Computed values

LAK on r²SCAN geometries predicts that an O atom (bonded to 4 Ga; 2.59 Å from the defect) at an O vacancy holding two H (charge +2; as one H on metal and a hydroxyl; the missing O was bonded to 3 Ga; nearest metals Ga at 1.7 Å, Ga at 2.1 Å, Ga at 2.9 Å, Ga at 3.3 Å and Ga at 3.4 Å) in a-Ga2O3 (remark: such values missed their lab check; a learned potential made the glass) has a ¹⁷O NMR quadrupolar coupling parameter C_Q of 2.72 MHz. LC-ωPBE-D3(BJ)/SMD//B3LYP-D4 predicts that the Si-N bond-breaking reaction in wet etching of silicon nitride (modeled as a Si(NHSiH3)(OH)2-NHSiH3 cluster) by aqueous HF2⁻ with NH4⁺ (cluster + 3 explicit waters, 1 mol dm⁻³ etchant as a preassociated complex, alternative path no. 2, associative) (remark: this method missed its lab check; ωB97M-V's Si-N barriers are far below those from measured etch rates) has a Gibbs free energy barrier at 25 °C (largest rise from the reactants or any preceding minimum) of 58.6 kJ/mol. rev-vdW-DF2 gives the splitting of surface-bound SiH4 into adsorbed SiH3 and one hydrogen adatom on the silicon-terminated (10-12) face of NbSi2 precovered with 6.5 bromine atoms per square nanometer (surface cell area 1.53 nm²) (remark: this method missed its lab check on clean surfaces' barriers; the surface itself rearranges; it binds differently on the clean surface) a ΔETS relative to the clean surface (gas-phase reference for both) of 1.22 eV. r²SCAN ΔSCF on r²SCAN+rVV10 geometries gives a C atom (bonded to H and 2 C; one of 2 alike) of intact adsorbed RuCp2 on pristine (010) facet of Pnma NiSi (smallest lattice constant b) (surface coverage 0.89 nm⁻²) (remark: its lab check passed, but had no case like this; the thin slab distorts; the surface is metastable, as it has a lower form; partly dissociated, with a bond stretched by over 18%) a C 1s BE (vs. EF, one-point calibration to experiment) of 284.21 eV. r²SCAN+rVV10 gives the etch step (*N)2(*NH)Si(OH) + HCl(g) → (*N)2SiCl(OH)···*NH2 (HCl adding across the Si-N back bond (to *NH)) on β-Si3N4(0001) surface with 6.0 NH2 groups and 6.0 NH groups per nm² (1.50 nm² surface cell) (remark: not checked against measurements; a proton is already shared or passed in the adsorbed state) an E_ads of the reactant (negative if bound) of -1.02 eV. r²SCAN-D4/SMD//B3LYP-D4 with 12 explicit outer waters gives the aqueous equilibrium [Au(C2H8N2)(H2O)2]³⁺ ⇌ [Au(C2H8N2)(OH)(H2O)]²⁺ + H⁺ (ligand, in any protonation state: ethylenediamine) (remark: the same calculation in ωB97M-V/SMD missed its lab check; the method's mean absolute error on like measurements is 2.6 log units) an ionisation constant pKa at 25 °C of -2.6. PBEsol ΔSCF on r²SCAN+rVV10 geometries gives a C atom (bonded to 2 H, N and C; one of 4 alike) of intact adsorbed Zr(NEtMe)4 on amorphous Al2O3 with 7.2 OH per nm² (coverage 0.45 per nm²) (remark: not checked against measurements; one small patch, and a learned potential made the glass; the surface is metastable, as it has a lower form; at best metastable, as a reacted form is lower; a bond of the surface opens) a C 1s XPS binding-energy shift from gaseous TEMAZ C bonded to 2 H, N and C of -0.09 eV. rev-vdW-DF2//r²SCAN+rVV10 predicts that the reaction OH* + N2H4 → NHNH2* + H2O (surface group's replacement) on hydroxylated wz-ZnO(0001) with 5.6 bridging OH per nm² (1.08 nm² surface cell) (remark: not checked against measurements; the polar slab has an unscreened field; the product isn't quite the equation's) has a transition state energy with respect to the isolated reactants of -1.22 eV and a barrier for the back reaction of the adsorbed products of 0.06 eV. RPBE on rescaled r²SCAN geometries predicts that diffusion of interstitial Br in Al (aluminum) in No. 225 (remark: not checked against measurements; the small cell strains the interstitial, raising its energy; the small cell strains the saddle, raising its energy; the barrier differs much at the rougher settings that chose the path) has a migration barrier for 3D diffusion without ZPE correction of 0.29 eV and a ZPE-corrected 3D migration barrier (ZPE from r2SCAN) of 0.28 eV. LAK on r²SCAN geometries gives InP (F-43m) with Mn replacing 3.12% of the In atoms (6.1×10²⁰ cm⁻³) (periodic charge-neutral dopants, lattice of the undoped crystal from vdW-corrected r2SCAN (rVV10), site point group -43m, no spin-orbit coupling) (remark: not checked against measurements) a VBM shift upon doping, with host-core alignment of 0.094 eV, a retained spectral weight at the valence band maximum (VBM) of 78 %, a Mn contribution to the valence band maximum of 9.4 %, a minority-spin VBM minus majority-spin VBM of -0.315 eV, a host-core-aligned shift of the conduction band minimum (CBM) with doping of 0.060 eV and a Bloch spectral weight of the CB edge of 98 %. r2SCAN predicts that Re on W's site in amorphous W64B20N16 (mean over sites) (remark: a learned potential made the glass) has an electrons lost by Re according to Bader charge analysis of 0.01 e, a Re Bader volume of 15.4 Å3, a Re magmom of 0 μ_B and a distance between Re and the closest atom of 2.10 Å. HSE06 predicts that the Ga(In)-V(In) complex in bixbyite indium oxide (at In sites with 6 O neighbors (average 2.19 Å) and 6 O neighbors (average 2.19 Å), spin moment 3 μB in the +2 charge state and 2 μB in the +1 charge state) (remark: the same atoms are lower as another defect; the carrier changes its orbital on the way; such barriers missed their lab check, and real ones can be far lower) has an Eb (Marcus), electron capture, q = +2 of 0.29 eV.